Formula  Symmetry  Case  Theory  Remark  Result
Ni8Pd6PtFe  Cmmm  -  SevenNet-l3i5 (machine-learned potential)  -  average volume per atom 13.1 Å³/atom
PtCoMn6  P4/mmm  Ir atom occupying a Co lattice site, site fraction 1/4  PET-OMat-S (machine-learned potential)  -  substitution energy E_sub -0.32 eV
Ca3Sr2Ba2  P-1  -  PBEsol  -  ΔE_f 0.02 eV/atom
delafossite copper aluminum oxide  R-3m  W atom occupying a Cu lattice site, site fraction 1/16  HSEsol  doubtful  calculated largest gap near E_F 1.288 eV
ZnSnMg2O4  Pmm2  Cu atom occupying a Zn lattice site, site fraction 1/4  r2SCAN+D3(BJ)-ATM  -  substitution energy E_sub 1.91 eV
Cu5Gd  F-43m  Mn atom occupying a Cu lattice site (6-fold site), site fraction 1/20  r2SCAN  -  DOS within ~0.4 eV of E_F 0.444 states/eV per atom; spin polarization near the Fermi level -4.85 %; total spin moment per cell 33.09 Bohr magnetons; largest local spin magnetic moment μ_spin 6.845 Bohr magnetons
Ga2Mo3VC2  P3m1  -  PET-MAD-S 1.6 (machine-learned potential)  -  B_0 171 GPa
Sr3Lu4O9  R3  Er substituting for Lu (site 1 of 4), 1 in 8  PET-OMat-S+D3(BJ) (machine-learned potential)  -  substitution energy E_sub 0.19 eV
ordered MoS0.5Te1.5  C2/m  ultrathin sheet, 2-layer  LDA  -  ionisation energy 4.60 eV
CuNdSi  P6_3/mmc  -  PBEsol  -  total magnetic moment per atom 1.07 μ_B/atom
Pb4MgS5  Immm  neutral Pb monovacancy (site 2 of 2), 30 atoms per supercell, pure elements as reference  HSE06  doubtful: it includes the strain energy of another functional's geometry  defect formation enthalpy ΔH_f 2.45 eV
HFeO2  P1  neutral O monovacancy (site 3 of 4), supercell size: 32 atoms  rVV10  -  calculated largest gap near E_F 0.353 eV; calculated highest occupied to lowest unoccupied eigenvalue gap 0.353 eV
bismuth dioxide (BiO2)  C2/c  (001)-oriented surface, 6.6 Å thick layer  r2SCAN+D3(BJ)  -  electron work function 5.30 eV
ordered MnAs0.5Sb0.5  P-6m2  (11-20)-oriented surface, 5.6 Å thick layer  HISS  -  calculated energy gap 0.00 eV
Ta3W3Mo2  Amm2  Hf substituting for Ta (next to 2 Mo, 2 Ta and 4 W), 1 in 12  HSE06  -  DOS within ~0.4 eV of E_F 0.561 states/eV per atom
ordered Hf0.5Zr0.25Ti0.25N  C2/m  (010)-oriented surface, 4.7 Å thick layer  LDA  -  calculated energy gap 0.00 eV